First-principles data

When a short-circuited metal-insulator-metal stack (metal: Pt(111), insulator: wurtzite AlN(0001)) (8 cation planes thick, fcc Pt strained to fit the film, abrupt single-domain model, with 1/3 N added for each outermost cation at its top interface) is calculated with TASK on r2SCAN+rVV10 geometries (remark: not checked against measurements; an electrode reconstructed; such voltages were far off in lab checks, mostly with the wrong sign), the built-in potential V<sub>bi</sub> (n-type Schottky barrier at the top electrode minus that at the bottom, at D = 0) is -0.76 V.